Calculated properties

PBEsol predicts that HoCo3Cu2 in P6/mmm has a resistivity ρ at 300 K of 31.0 μΩ-cm.
r2SCAN predicts that Sr3MgPtO6 in R-3c (at 300 K) has a κ<sub>ph</sub> ∥ a of 4.7 W/m-K, a lattice thermal conductivity along the b axis of 4.7 W/m-K and a c-axis phonon thermal conductivity k<sub>ph</sub> of 6.5 W/m-K.